First-principles data

SrRu4Sb12 (Im-3) (r2SCAN structure) was studied in LAK, where its average Fermi velocity equals 3.07 ×10⁵ m/s.
LaZnSn (P63/mmc, no. 194) (relaxed using the r2SCAN functional) was studied in DFT-HSE06, where its average Fermi velocity equals 5.14 ×10⁵ m/s.
LuOs2Si2 (I4/mmm, no. 139) (relaxed using the r2SCAN functional) was studied in DFT-PBEsol, where its average Fermi velocity equals 5.34 ×10⁵ m/s.
Within DFT-r2SCAN, YNi2Ge2 (I4/mmm, no. 139) (relaxed using the r2SCAN functional) is found to have an average Fermi velocity of 5.48 ×10⁵ m/s.
Ti4P3 (I-43d, no. 220) (relaxed using the r2SCAN functional) was studied in DFT-HSE06, where its average Fermi velocity equals 3.89 ×10⁵ m/s.
niobium tin carbide MAX phase (relaxed using the r2SCAN functional) was studied in DFT-HSE06, where its average Fermi velocity equals 8.10 ×10⁵ m/s.
Within r2SCAN with spin–orbit coupling, rocksalt tantalum(IV) carbide (Fm-3m, no. 225) (relaxed using the r2SCAN functional) is found to have an average Fermi velocity of 10.1 ×10⁵ m/s.
Within DFT-PBEsol, Al3Ir (P63/mmc, no. 194) (relaxed using the r2SCAN functional) is found to have an average Fermi velocity of 6.44 ×10⁵ m/s.
B2 YAu (relaxed using the r2SCAN functional) was studied in r2SCAN with spin–orbit coupling, where its average Fermi velocity equals 7.33 ×10⁵ m/s.
Pt3Ga (P4/mbm, no. 127) (relaxed using the r2SCAN functional) was studied in DFT-PBEsol, where its average Fermi velocity equals 3.68 ×10⁵ m/s.
Within DFT-PBEsol, ZrCuGe (Pnma, no. 62) (r²SCAN geometry, b < a < c setting) is found to have an average Fermi velocity of 3.61 ×10⁵ m/s.
Within r2SCAN with spin–orbit coupling, Nb3Ru5B2 (P4/mbm) (r2SCAN structure) is found to have an average Fermi velocity of 4.75 ×10⁵ m/s.